compound	symmetry	case	functional	result
YIr4Ga6	-	(001)-oriented film, ≈9-Å-thick layer with the outermost Ga substituted by Al, indices in the ordered crystal's lattice basis	PBEsol	⟨dNN⟩ 2.490 angstrom; thickness d from the bottommost to the topmost atom 8.032 angstrom; substituent–host nearest-neighbor distance in the film 2.487 angstrom
(110) Mg3ZrAu2 surface	Pmc2_1, No. 26	thickness t = 12.1 Å	PBEsol	⟨dNN⟩ 2.751 angstrom; z_max − z_min of the slab's atomic positions 11.38 angstrom; smallest interatomic separation 2.576 angstrom